Calculated properties

## La-doped HfO2/SiO2 on Si(001), Si atom (bonded to 4 O at 1.61 to 1.64 Å; 1.2 Å into the amorphous SiO2 from the SiO2/HfO2 interface nearest the channel's lower face) in a stack
PBEsol ΔSCF on HSE06 geometries results
remark: atoms' shifts narrowly missed their lab check; one small model of the interface; the frozen core made Si's shifts 12% too large in test molecules; includes this model's interface dipole
Si 2p core-electron binding energy shift (ΔCEBE), with the average inside the silicon set to zero: 3.44 eV
Si 2p BE shift due to initial-state effects, relative to the average BE inside the Si: 1.42 eV
final-state (relaxation) component of the Si 2p chemical shift referenced to the mean peak position inside the silicon: 2.02 eV